CH2C(C)CH2* → CH2CC* + CH2* on Al-terminated RuAl(100) by RPBE//rev-vdW-DF2 (remark: not checked against measurements) -> reaction energy for separately adsorbed reactants and products 1.05 eV
amorphous phase of HfO2, reaction Hf-O + HBr → Hf-Br + H-O of one molecule with one Hf-O bond, for one 1.92 Å Hf–O bond chosen for its low-energy transition state, attacked Hf coordinated by 7 O, leaving O by 2 Hf, Hf–O–Hf angle 113° by PBE0-D3(BJ) on r2SCAN+rVV10 geometries (remark: the same calculation in r2SCAN+rVV10 missed its lab check on reaction energies; a learned potential made the glass; other bonds change too; the search is unsure in glasses with a metal; the molecule falls apart with no barrier; the attacked bond doesn't fully break) -> product-state energy with the free molecule plus empty glass as the zero of energy (negative = more stable) -0.41 eV